ScF3(100) at its fivefold site, ligand transfer F* + AlCl(CH3)2 → Cl* + AlF(CH3)2, which hands Cl to a top Sc atom (originally bonded to 5 F), 1.62 nm² cell; HSE06-D3(BJ)//r²SCAN+rVV10 (remark: not checked against measurements); most strongly bound state energy found, relative to the isolated reactants: -2.65 eV; reaction energy from the most strongly bound state found to the separated products: 2.55 eV
HfF4(100), ligand transfer F* + BF2Cl → Cl* + BF3, which hands Cl to a top Hf atom (originally bonded to 6 F), 1.52 nm² cell; ωB97M-V//r²SCAN+rVV10 (remark: not checked against measurements); most strongly bound state energy found, relative to the isolated reactants: -1.30 eV; reaction energy from the most strongly bound state found to the separated products: 0.88 eV